Computed values

a mean-field microkinetic model on RPBE//rev-vdW-DF2 (worse than guessing on published processes) run on thermal ALD of Ru on Ru(0001) from Ru(dmbd)(CO)3, then chd, doses: 10 Pa for 2 s then 100 Pa for 10 s, with 5 s purges, chd: 1,3-cyclohexadiene, dmbd: 2,3-dimethylbutadiene (remark: this model missed its lab check; the model has no sink for the precursor's carbon, so any that stays limits growth; no growth of Ru, with solid C favoured; that may be false, as this functional puts deposition too far uphill) finished: net growth per cycle (GPC) of Ru at 400 °C = 0.0076 atoms/nm²